Computed values

Within r²SCAN+rVV10, O incorporated on the Te sublattice in ordered Mg0.75Cd0.25Te in P-43m (chemically ordered alloy) is found to have a net atomic charge of O from Bader analysis, defect charge state 0 of -1.74 e, a net atomic charge of O from Bader analysis, defect charge state -1 of -1.76 e and a net atomic charge of O from Bader analysis, defect charge state -2 of -1.77 e.